Calculated properties

Compound, Space group, System, Method, Result
Fe3Ni3Pd2, Cmmm, -, LAK, density of states within about 0.4 eV of the Fermi energy 0.562 states/eV per atom; spin polarization near the Fermi level -58.23 %; highest spin moment of any atom 3.228 Bohr magnetons
Sc4SnBiN2, "P-6m2, no. 187", "neutral Sc antisite on the Bi site, 32-atom cell", PBEsol, density of states within about 0.4 eV of the Fermi energy 0.528 states/eV per atom
TiRh2Si, "I4/mmm, no. 139", "neutral Ti antisite on the Rh site, 32-atom cell", HSE12s, density of states within about 0.4 eV of the Fermi energy 0.240 states/eV per atom
Ta2Nb4CN5, Pmm2, "Hf substituting for Ta (next to 6 N), 1 in 8", r2SCAN, density of states within about 0.4 eV of the Fermi energy 0.338 states/eV per atom
ScNi4Cu, "F-43m, no. 216", "neutral Cu antisite on the Sc site, 24-atom cell", HSE12, density of states within about 0.4 eV of the Fermi energy 0.536 states/eV per atom
HfTaVSi6, "P2, no. 3", -, MS-B86bl, density of states within about 0.4 eV of the Fermi energy 0.283 states/eV per atom
RhCo5Al6, P4/mmm, "Zn substituting for Al (site 1 of 3), 1 in 24", PBEsol, density of states within about 0.4 eV of the Fermi energy 0.436 states/eV per atom
orthorhombic RuB2, -, "Ga replacing B, 1 in 16", optPBE-vdW, density of states within about 0.4 eV of the Fermi energy 0.285 states/eV per atom